First-principles data

When Cr5B3 [I4/mcm] is calculated with r2SCAN0, the site-resolved spin magnetic moment of Cr is 2.58 μ_B.